DFT results

[LDA on r²SCAN+rVV10 geometries] polar Pca2_1 Hf₀.₅Zr₀.₅O₂(001) slab between the Ti faces of two TiN(111) electrodes shorted together, 8 cation planes thick, ordered alloy, rock-salt TiN strained to fit the film, abrupt single-domain model, polarization counted from cubic fluorite, with 1/2 H added for each outermost cation at its top interface, at the bottom electrode (remark: the same calculation in r2SCAN+rVV10 missed its lab check; includes any change in the interface's bonding): change in electron Schottky barrier height on polarization reversal (P away from minus toward the electrode) = 0.48 eV
[DFT (r2SCAN)] polar orthorhombic (Pca21) ZrO2 with Si on 3.12% of the cation sites and Sn on 3.12% of the cation sites, stress-free, one quasi-random Zr30SiSnO64 cell (remark: not checked against measurements): calculated band gap E_g (counting any defect levels) = 4.31 eV